Computed values

Crystal; Space group; System; Functional; Remark; Result
AgScTe₂; P4̄m2; -; HSE; -; calculated band gap 2.2 eV
Zr₂SSeTe₂; P3m1; +0.8% axial strain in the [112̄0] direction; LAK; -; calculated band gap 0.0 eV
Rb₂Ga₂Br₅Cl; P1; -; DFT-LDA; doubtful: it includes the strain energy of another functional's geometry; formation energy -1.5 eV/atom
AgBa₂ReO₆; Fm3̄m; -; DSH; -; calculated smallest direct gap 3.105 eV